Simulation summary

Within DFT (r2SCAN), YHgPb (#189) is found to have an energy of formation of -0.4 eV/atom.
Within r2SCAN+rVV10, ThAu2Si2 (I4/mmm) is found to have a density of 11.95 g/cm³, an energy above competing phases of -4 meV/atom, a cohesive energy of 5.30 eV/atom and a states at Fermi level of 0.29 per eV per atom.